{"compound": "Lu4Sc2CoO12", "space_group": "No. 1", "method": "DFT-PBEsol", "formation energy [eV/atom]": -2.9}
{"compound": "PdNi3", "space_group": "C2/m", "system": "spins ferromagnetic", "method": "DFT (LDA)", "remark": "doubtful: it includes the strain energy of another functional's geometry", "formation energy [eV/atom]": 0.1}
{"compound": "Cr2Ni2C", "space_group": "No. 166", "method": "DFT-PBEsol", "formation energy [eV/atom]": 0.0}
{"compound": "AgPt3Cu2Al3", "space_group": "No. 25", "method": "DFT-HSE06", "remark": "doubtful: it includes the strain energy of another functional's geometry", "formation energy [eV/atom]": -0.1}
{"compound": "TiAg2Al", "space_group": "P4/mmm", "method": "DFT-r2SCAN", "formation energy [eV/atom]": 0.0}
{"compound": "CsKNaYCl6", "space_group": "No. 216", "method": "optB88-vdW", "formation energy [eV/atom]": -2.4}
{"compound": "Ta2Ge", "space_group": "No. 139", "method": "r²SCAN+SOC", "formation energy [eV/atom]": -0.2}
{"compound": "PbCd3Se2S2", "space_group": "No. 1", "system": "P1 ordering, 68% unlike pairs", "method": "DFT-r2SCAN", "remark": "doubtful: it includes the strain energy of another functional's geometry", "formation energy [eV/atom]": -0.7}
{"compound": "Co2Si3", "space_group": "P-4c2", "method": "DFT-r2SCAN", "formation energy [eV/atom]": -0.2}
{"compound": "CsPbIBr2", "space_group": "No. 36", "method": "AM05", "formation energy [eV/atom]": -1.4}
{"compound": "PtAgIr6", "space_group": "No. 123", "method": "DFT-PBEsol", "formation energy [eV/atom]": 0.3}
{"compound": "V6NO", "space_group": "No. 148", "method": "BLYP", "remark": "doubtful: it includes the strain energy of another functional's geometry", "formation energy [eV/atom]": -0.8}